Calculated properties

At the HSE06 level, the Mn(Pd) defect in PdTe5 (P2/m, #10) (1 of 4 replaced) shows a ΔE_sub of 0.25 eV.
According to rSCAN, the Au(Pt) defect in Ag3Pt (Pm-3m, #221) (1 of 8 replaced) (remark: doubtful: it includes the strain energy of another functional's geometry) has a ΔE_sub of -0.28 eV.
According to PBEsol, the S(B) defect in BBa2GePt6 (R-3m, #166) (1 of 4 replaced) has a ΔE_sub of 0.37 eV.
At the r²SCAN level, the Cu(Ni) defect (next to 4 Mn and 8 Ni) in GaMnNi6 (P4/mmm, #123) (1 of 24 replaced) shows a ΔE_sub of 0.26 eV.
At the rev-vdW-DF2 level, the Ru(Nb) defect (site 2 of 2) in NbSe2 (P63/mmc, #194) (1 of 16 replaced) (remark: doubtful: it includes the strain energy of another functional's geometry) shows a ΔE_sub of 1.10 eV.
At the r²SCAN+D3(BJ)-ATM level, the Zn(V) defect in V (Im-3m, #229) (1 of 32 replaced) shows a ΔE_sub of -0.01 eV.
According to r²SCAN+rVV10, the Cl(As) defect in zinc-blende AsGa (1 of 27 replaced) (remark: doubtful) has a ΔE_sub of 1.60 eV.
According to PBEsol, the Fe(Cu) defect (4-fold site) in As4Ca2Cu3Ni (P-4m2, #115) (1 of 12 replaced) has a ΔE_sub of -0.03 eV.
According to HSE06, a substitutional vanadium impurity at the Zr site in S4SnZr (P21, #4) (1 of 4 replaced) (remark: doubtful: it includes the strain energy of another functional's geometry) has a ΔE_sub of 2.63 eV.
According to r²SCAN+SOC, the P(N) defect in Ga2NTi3 (P4132, #213) (1 of 4 replaced) has a ΔE_sub of 1.88 eV.
At the r²SCAN+rVV10 level, the In(Al) defect (site 1 of 3) in Al5NiPd4 (P4/mmm, #123) (1 of 20 replaced) (remark: doubtful: it includes the strain energy of another functional's geometry) shows a ΔE_sub of 0.95 eV.
According to PET-MAD-S 1.6 (machine-learned potential), Ta substituting for W in WMo9 (P4/mmm) (1 in 4) has a ΔE_sub of -0.54 eV.
According to HSE06, In substituting for Pb (site 1 of 2) in NaIrPb2O6 (R3) (1 in 6) (remark: doubtful: it includes the strain energy of another functional's geometry) has a ΔE_sub of -1.44 eV.
According to r²SCAN, Zn substituting for Ni in Sc3Ru2Ni (P4/mmm) (1 in 4) has a ΔE_sub of 0.20 eV.
According to HSE06, the Co(Rh) defect in F6InRh (R-3, #148) (1 of 4 replaced) (remark: doubtful: it includes the strain energy of another functional's geometry) has a ΔE_sub of -1.60 eV.
According to r²SCAN, the I(S) defect in Hg2STe (I-42d, #122) (1 of 8 replaced) has a ΔE_sub of 0.07 eV.
At the HSE06 level, the P(S) defect (next to 3 Cr and 1 In) in A-site-ordered spinel Cr4CuInS8 (1 of 16 replaced) (remark: doubtful: it includes the strain energy of another functional's geometry) shows a ΔE_sub of 2.21 eV.
At the PBEsol level, the Cd(V) defect in tetragonal zircon BiO4V (I41/amd, #141) (1 of 6 replaced) shows a ΔE_sub of 9.75 eV.
At the PBEsol level, the Pb(Tl) defect (site 2 of 2) in AuSbTl (Pna21, #33) (1 of 8 replaced) shows a ΔE_sub of 0.18 eV.
At the optB88-vdW level, the Cd(Zn) defect in Ba3Mg2Zn (P4/mmm, #123) (1 of 4 replaced) (remark: doubtful: it includes the strain energy of another functional's geometry) shows a ΔE_sub of -0.26 eV.
According to optB88-vdW, Bi substituting for Te (site 2 of 4) in BaCu6SeTe6 (P2) (1 in 12) (remark: doubtful: it includes the strain energy of another functional's geometry) has a ΔE_sub of 0.86 eV.
According to SevenNet-l3i5 (machine-learned potential), the Si(Ge) defect (9-fold site) in Au2Ge3Sr2 (P21/m, #11) (1 of 12 replaced) has a ΔE_sub of 0.28 eV.
According to r²SCAN+SOC, the P(S) defect (site 1 of 3) in PdS8Ti4 (C2/m, #12) (1 of 16 replaced) (remark: doubtful: it includes the strain energy of another functional's geometry) has a ΔE_sub of 1.52 eV.
According to MACE-MPA-0 (machine-learned potential), the Br(Te) defect in rock-salt GaTe (Fm-3m, #225) (1 of 27 replaced) has a ΔE_sub of -0.66 eV.
According to PBEsol, the Ti(In) defect in AlInMgTe4 (I-4, #82) (1 of 5 replaced) has a ΔE_sub of 0.26 eV.
At the HSE06 level, the Ca(Zn) defect in stannite Cu2S4SnZn (1 of 4 replaced) (remark: doubtful: it includes the strain energy of another functional's geometry) shows a ΔE_sub of -1.71 eV.
At the r²SCAN level, the Ge(As) defect (9-fold site) in AsHfMo (P31m, #157) (1 of 9 replaced) shows a ΔE_sub of 0.71 eV.
According to r²SCAN, As substituting for Ge in Fe6AlGe (P4/mmm) (1 in 4) has a ΔE_sub of 0.13 eV.
At the PBEsol level, the Bi(S) defect in orthorhombic AgCNS (1 of 8 replaced) shows a ΔE_sub of 1.95 eV.
At the SevenNet-l3i5 (machine-learned potential) level, Se substituting for O (4-fold site) in orthorhombic LaTiO3 (Pnma) (1 in 24) shows a ΔE_sub of 4.90 eV.
According to r²SCAN+rVV10, the Hf(Cu) defect in chalcopyrite-type CuN2P (1 of 10 replaced) has a ΔE_sub of 3.00 eV.
At the r²SCAN+SOC level, the Li(Zn) defect in Al2Cu4TiZn (P4/mmm, #123) (1 of 4 replaced) shows a ΔE_sub of -0.27 eV.